Computed values

optB88-vdW//rev-vdW-DF2 run on the reaction CH3C(CH)CH* → CH3CCH* + CH* on Si-terminated Mo3Si(110) (remark: the same calculation in rev-vdW-DF2 missed its lab check) finished: barrier height from the adsorbed reactant to the transition state = 1.12 eV
r2SCAN meta-GGA run on amorphous InZnO_x (In/Zn = 2/1), O atom (neighbours Zn at 1.92 Å (which has 4 O), Zn at 1.97 Å (4 O), Zn at 2.03 Å (4 O), In at 2.22 Å (6 O); 2.7 Å from the defect) at an O vacancy holding two H (charge 0; as two H on metals; the missing O was bonded to 2 In and 2 Zn; nearest metals In at 2.1 Å, Zn at 2.2 Å, Zn at 2.3 Å, In at 2.3 Å and Zn at 3.3 Å) (remark: not checked against measurements; a learned potential made the glass; with the core hole its sign may differ) finished: initial-state ΔBE(O 1s) vs. the O mean in the defect-free film = -0.27 eV, O 1s binding energy shift in the initial-state approximation, relative to the same atom without the defect = -0.29 eV
rev-vdW-DF2 run on rhodium cluster (n = 5) on a monolayer MoTe2 support, not reacted with the substrate (remark: the same calculation in r2SCAN+rVV10 missed its lab check; the flat form isn't level) finished: energy of the heaped or upright form less the flat-lying form = -0.58 eV
r2SCAN+rVV10 run on hydrogenated amorphous silicon carbonitride (SiCN:H) with 39% H (modelled as Si36N22C28H54), reaction Si-CH3 + CH3OH → Si-OCH3 + CH4 of one molecule with one Si-CH3 bond, at one 1.87 Å bond picked as typical, with the attacked Si bonded to 1 H and 3 C, and the leaving C to 3 H and 1 Si at angles of 105°, 113° and 114° to the bond, at the transition state (remark: the glass is a bond-switching model) finished: imaginary wavenumber ν̃‡ with the spectator glass atoms fixed = 1087 1/cm, internuclear distance r between the attacked silicon and the leaving carbon = 2.23 Å, Si(attacked)–O(molecule) distance = 2.05 Å, O–H distance (O from the molecule, H the transferred atom) = 1.21 Å, leaving C–transferred H separation = 1.38 Å
RPBE on rescaled r2SCAN geometries run on NiAl [Pm-3m], free-standing [110] nanowire (d = 0.47 nm), 6 atoms/cell, cell formula Al3Ni3 (remark: not checked against measurements) finished: energy per atom relative to the bulk crystal at 0 K = 1.325 eV/atom, excess energy normalized by the nominal surface area at 0 K = 2.05 J/m²
DFT (PBEsol) run on clean Si(001)-2×1, band of the Sb-H stretch of SbH2 bonded to Si (the lower in wavenumber of 2 such; one mode per cell) at the reacting site after the step SbH3(g) → SbH2* + H* (at the two atoms of one dimer (bare Si and bare Si)), 2.4 nm² cell (remark: the product may have lower forms) finished: harmonic frequency = 1746 1/cm
r2SCAN+rVV10 run on orthorhombic HfO2 (space group Pbca, antipolar), σij = 0 for all components finished: mean Bader charge on Hf atoms = 2.73 e, mean Bader charge on O atoms = -1.37 e
optB88-vdW//rev-vdW-DF2 run on splitting of CH2C(C)CCHCHC(C)CCHO* into co-products CCHCHC(C)CCHO* and CH2CC* on the (0001) face of ruthenium (remark: not checked against measurements) finished: ΔEr (each adsorbed species calculated separately) = -0.22 eV
HSE06 on r2SCAN+rVV10 geometries run on polar orthorhombic (Pca21) Hf0.5Zr0.5O2 with Al on 6.25% of the cation sites and compensating vacancies on 1.56% of the O sites, (001) film at -1% biaxial strain, one quasi-random Hf15Zr15Al2O63 cell, lowest unconstrained path found for polarization reversal in 32 formula units finished: calculated bandgap energy (at the transition state) = 5.12 eV
rev-vdW-DF2//r2SCAN+rVV10 run on Si-H-terminated α-cristobalite SiO2(101) (4.9 groups/nm²), reaction MoOCl4 → MoOCl4* (with its Mo=O added across a bond of the surface's Si, which opens), surface cell area 1.63 nm² (remark: r2SCAN+rVV10 missed its lab check on barriers) finished: ΔE‡ (from the adsorbed state) = 1.50 eV, energy of the transition state with respect to the separated reactants = 1.07 eV
transition-state theory on r2SCAN+rVV10 run on Mo(110) (clean surface), reaction C6H9* + H2 → hexyne + H* at a full inhibitor layer of 3-hexyne (bound by hexyne → C6H9* + ½ H2; 3.3 per nm²), A = 1.54 nm², P = 10 Pa (remark: this method missed its lab check on layers' densities and losses; a lower path may exist; the loss may only thin the layer; the reference surface relaxed to a lower form; the saddle covers only part of the step; the saddle may be that of another motion; the top comes before the co-reactant splits) finished: log10 of the net rate per site in s⁻¹ at 150 °C, ignoring competing reactions = -17.2, log10 of the net rate per site in s⁻¹ at 250 °C, ignoring competing reactions = -10.1, log10 of the net rate per site in s⁻¹ at 350 °C, ignoring competing reactions = -6.4, log10 of the net rate per site in s⁻¹ at 450 °C, ignoring competing reactions = -4.3
rev-vdW-DF2 run on the reaction ScHBr2* → ScBr2* + H* on Al/Sc-terminated Al3Sc(111) (remark: this method puts whole depositions too far uphill) finished: ΔEr (each adsorbed species calculated separately) = -0.09 eV
r2SCAN meta-GGA run on amorphous indium gallium zinc oxide with an atomic ratio of In:Ga:Zn = 2:1:1, O atom (bonded to 2 In and 1 Ga; 3.61 Å from the defect) at interstitial H (charge +1; as a hydroxyl; nearest metals In at 2.6 Å, In at 2.8 Å, Ga at 2.8 Å, In at 2.9 Å and Ga at 3.1 Å) (remark: such values missed their lab check; a learned potential made the glass) finished: C_Q(¹⁷O) = 4.52 MHz, asymmetry parameter η of the electric field gradient tensor = 0.37
ωB97X-D3(BJ) run on reactant complex of the gas-phase silylation Cu(iPr-amd) + SiH4 → Cu(SiH3) + HiPr-amd, singlet; HiPr-amd: N,N'-diisopropylacetamidine, iPr-amd: N,N'-diisopropylacetamidinate finished: Cu-N bond length (bond that breaks during the reaction) = 1.99 Å, MBO(Cu–N) for the bond broken during the reaction = 1.01, H-Si bond length (bond that breaks during the reaction) = 1.63 Å, MBO(H–Si) for the bond broken during the reaction = 0.51, Cu–Si distance (bond formed in the reaction) = 2.33 Å, Cu-Si MBO (bond formed on reaction) = 0.57
ωB97M-V//ωB97X-D3(BJ) run on gas-phase dissociation NbCl5(PH3)⁺ (in loosely held pieces) → NbCl5 + PH3⁺ (remark: not checked against measurements; DFT may falsely share the charge between the ion's pieces) finished: ΔE of dissociation at 0 K = 1.09 eV
r2SCAN+rVV10 run on bis(1-dimethylamino-2-methyl-2-propoxo)nickel adsorbed on hydroxylated α-Al2O3(0001), with 15.3 bridging OH per nm², adsorbed without dissociation, 0.73/nm² finished: shortest adsorbate-surface H(ads)···O(surf) contact (non-bonded) = 2.09 Å